Simulation summary

Calculations on TaCo$_{2}$ (Fd$\bar{3}$m, cubic) with HSEsol yield a theoretical band gap of 0.00 eV.
With MACE-MPA-0 (machine-learned potential), we obtain for Ti$_{2}$TaV$_{3}$C$_{4}$ (P$\bar{3}$m1, trigonal) (under an applied pressure of 12 GPa) a volume of 11.1 Å³ per atom.